Benchmark for ZrNI (Pmmn)

Density: calculated: PBE 4.68 g/cm³ | measured: 5.31 g/cm³ (FeOCl type, X-ray density, X-ray powder diffraction)